Calculated properties

Calculations on erbium at the magnesium position (Er_{Mg}) in normal spinel MgAl2O4 with r²SCAN yield an Er–O nearest-neighbour bond length for charge 0 of 2.04 angstrom and an Er off-site displacement, q = 0 of 0.18 angstrom.
Calculations on erbium at the strontium position (Er_{Sr}) in cubic SrTiO3 (#221) with r²SCAN yield an Er–O nearest-neighbour bond length for charge +1 of 2.33 angstrom and an Er off-site displacement, q = +1 of 0.43 angstrom.